DFT results

- neutral K atom interacting with a neutral Zr atom in vacuum, lowest-energy spin-unrestricted solution found: scalar-relativistic LDA (remark: unlike r2SCAN's) net number of unpaired spins (0.8 Å apart) 1, net number of unpaired spins (1.2 Å apart) 3
- neutral La atom interacting with a neutral Ir atom in vacuum, lowest-energy spin-unrestricted solution found: scalar-relativistic LDA (remark: unlike r2SCAN's) net number of unpaired spins (0.5 Å apart) 0.00, net number of unpaired spins (0.6 Å apart) 2
- an isolated pair of neutral Mg and Pt atoms, lowest electronic state found, spin-unrestricted: scalar-relativistic Hartree-Fock (remark: unlike r2SCAN's) net number of unpaired spins (1.2 Å apart) 2, net number of unpaired spins (1.3 Å apart) 2, net number of unpaired spins (2 Å apart) 2, net number of unpaired spins (2.2 Å apart) 2
- neutral Nb atom interacting with a neutral Rh atom in vacuum, lowest-energy spin-unrestricted solution found: scalar-relativistic r2SCAN (remark: spin-contaminated, so the true ground state's may differ) net number of unpaired spins (0.45 Å apart) 0.00, net number of unpaired spins (0.7 Å apart) 2, net number of unpaired spins (1.6 Å apart) 2, net number of unpaired spins (1.8 Å apart) 2, net number of unpaired spins (2 Å apart) 2